Simulation summary

MnCo2Al3 in P4/mmm | r²SCAN (remark: doubtful) | elastic constant C13: 85.04 GPa | elastic constant C33: 210.7 GPa | elastic constant C44: 144.2 GPa | highest spin moment of any atom: 2.874 μ_B | VRH Poisson's ratio: 0.181 | longitudinal sound velocity vl (polycrystalline): 6.676 km s⁻¹
CaMg3Zn in P21/m, (010) surface, 8.5 Å film | HSE06 | vacuum work function: 3.35 eV
trigonal LaGa2Ge2 in No. 164 | r²SCAN | average volume per atom: 22.8 Å3/atom
triclinic InAl3P3As in No. 1, gallium-on-aluminum substitution (site 2 of 3), 1 out of 12 | GGA-PBEsol | computed largest spacing between adjacent energy levels near the Fermi level: 1.387 eV | computed gap between the highest occupied and lowest unoccupied levels: 1.387 eV
hexagonal FeCo3Ni3 in No. 176 | MACE-MPA-0 (machine-learned potential) (remark: without LO-TO splitting) | highest phonon wavenumber at q = 0 (without LO–TO splitting): 267 1/cm
orthorhombic YScAg4 in No. 65, (100) facet, 7.6 Å thick film | r2SCAN+rVV10 | vacuum work function: 3.86 eV
triclinic Hf3Ge in No. 1, gallium-on-germanium substitution, 1 out of 8 | HSE06 | D(E) averaged from about 0.4 eV below to about 0.4 eV above EF: 0.638 states/eV per atom
tetragonal Ni3AuZn2 in No. 123, (110) facet, 5.9 Å thick film | GGA-PBEsol | computed VBM–CBM gap: 0.00 eV
Ta4SnC2As in P-6m2, neutral C vacancy, 32-atom cell | r2SCAN+SOC | D(E) averaged from about 0.4 eV below to about 0.4 eV above EF: 0.373 states/eV per atom
Ba2Pt2Ga2SnPbGe2 in C2 | TM | D(E) averaged from about 0.4 eV below to about 0.4 eV above EF: 0.381 states/eV per atom
orthorhombic SrCa3Ge2 in No. 26, (110) facet, 8.5 Å thick film | r2SCAN+D3(BJ)-ATM | electron affinity χ: 2.15 eV
tetragonal LaPd2Al4Si in No. 129, neutral silicon monovacancy, 32-atom simulation cell, with respect to the elemental phases | HSE06 (remark: doubtful: it includes the strain energy of another functional's geometry) | E_f: 2.37 eV
tetragonal Mg5LaY2 in No. 139 | PET-OMAD-S (machine-learned potential) | elastic constant C44: 30.96 GPa | VRH Poisson's ratio: 0.294 | longitudinal sound velocity vl (polycrystalline): 4.212 km s⁻¹ | polycrystalline transverse sound velocity: 2.277 km s⁻¹ | Debye temperature from elastic constants: 254.2 K
orthorhombic MnNi5 in No. 65, (010) facet, 10.5 Å thick film | HSEsol (remark: doubtful) | vacuum work function: 4.49 eV
monoclinic PtV2Se6 in No. 12, 2D form, thickness 1 layer | HISS (remark: doubtful: this k-mesh is coarse for a metal) | vacuum work function: 6.30 eV
Na2ZnPH in P21/m, (100) surface, 12.0 Å film | HISS | ionization potential (IP): 2.64 eV
Ba5Bi2P in P-1 | rev-vdW-DF2 | D(E) averaged from about 0.4 eV below to about 0.4 eV above EF: 0.587 states/eV per atom
trigonal MgZn2F6 in No. 162, (10-10) facet, 8.8 Å thick film | HSE06 | computed direct band gap: 6.968 eV
inverse spinel Mg2TiO4 in No. 74, phosphorus-on-oxygen substitution (next to 3 Mg and 1 Ti), 1 out of 16 | GGA-PBEsol | ΔE_sub: 7.56 eV
tetragonal NiAl2O4 in No. 141, tantalum-on-nickel substitution, 1 out of 4 | LDA | D(E) averaged from about 0.4 eV below to about 0.4 eV above EF: 0.374 states/eV per atom | spin polarization near the Fermi level: -82.22 % | net magnetic moment of the simulation cell (spin only): 3 μ_B | highest spin moment of any atom: 1.243 μ_B
tetragonal AgIn8 in No. 139, (100) facet, 14.7 Å thick film | r2SCAN+rVV10 | computed VBM–CBM gap: 0.00 eV
2H-SnS2 in No. 164, 2D form, thickness 1 layer | PBEsol+D3(BJ) | me*: 0.37 mₑ
orthorhombic Ba2Ag in No. 62 | r²SCAN | unit cell dimension a: 6.967 Å | b-axis length: 4.898 Å | c-axis length: 16.64 Å | density ρ: 4.475 g/cm³ | mean nearest-neighbor separation: 3.298 Å | shortest interatomic distance d_min: 2.979 Å
HfAuAl in P-62m | r²SCAN | formation energy per atom: -0.63 eV atom⁻¹
monoclinic Al5GaS6 in No. 8 | PET-OMAD-S+D3(BJ) (machine-learned potential) | formation energy per atom: -0.86 eV atom⁻¹
tetragonal Mg2NbPd3 in No. 123, (101) facet, 8.5 Å thick film | GGA-PBEsol | D(E) averaged from about 0.2 eV below to about 0.2 eV above EF: 0.614 states/eV per atom
monoclinic LaPd4Zn8 in No. 12, cadmium-on-zinc substitution (14-fold site), 1 out of 16 | TM | D(E) averaged from about 0.4 eV below to about 0.4 eV above EF: 0.467 states/eV per atom
monoclinic Cu4Ni2SiGeO10 in No. 8 | r²SCAN | formation energy per atom: -1.36 eV atom⁻¹
Al8AsSb7 in P3m1, Se substituting for Sb (site 2 of 7), 1 in 21 | HSE06 (remark: doubtful: it includes the strain energy of another functional's geometry) | ΔE_sub: 0.14 eV
rhombohedral Y2Pt6P in No. 166, (0001) facet, 22.7 Å thick film | HSE03 | D(E) averaged from about 0.2 eV below to about 0.2 eV above EF: 0.252 states/eV per atom
monoclinic Nb3VAs4Te4 in No. 5 | GGA-PBEsol | average volume per atom: 20.1 Å3/atom
monoclinic TaNb5W in No. 8 | PET-OMAD-S (machine-learned potential) | formation energy per atom: -0.01 eV atom⁻¹